Simulation summary

Crystal  Space group  Method  Reflection dip wavelength λ$_{dip}$ [nm]  Reflectivity at the bottom of the spectral dip [%]
YRhAg$_2$  I4/mmm, no. 139  r2SCAN  520  44
SrAu$_4$In  F-43m, no. 216  r2SCAN  390  39
Rh$_2$CuBi  Fm-3m, no. 225  r2SCAN  480  43
BaAg2BiSb  P4/nmm  r2SCAN+rVV10  720  31
InSb$_2$Se$_3$  P-3m1, no. 164  r2SCAN+rVV10  530  43
PdPtCuSn  F-43m, no. 216  r2SCAN  410  24
CaOsSi  P4/nmm  r2SCAN  580  31
Pd$_2$PtAu$_9$  P4/mmm, no. 123  r2SCAN  520  49
Co$_3$Si  Fm-3m, no. 225  r2SCAN  410  40
testibiopalladite (PdSbTe)  -  r2SCAN  570  49
Fe$_2$Rh  P4/mmm, no. 123  r2SCAN  690  52
HfZrAu  I4mm, no. 107  r2SCAN  660  50
Y$_2$Ga$_3$  Fdd2, no. 43  r2SCAN  400  46
Sr$_3$AuZn  Pmmn, no. 59  r2SCAN  390  34
Y2Zn3Al  Fmmm  r2SCAN  440  30
Ti5Co  Cmcm  r2SCAN  550  53